Simulation summary

Crystal; Space group; Method; Remark; Softest optical mode frequency at q = 0 (negative if unstable) [cm-1]
orthorhombic In2B2P3Sb; #38; PET-OMat-S (machine-learned potential); doubtful: it relaxed to a cell whose proportions differ from the given one's by over 8%; 40.91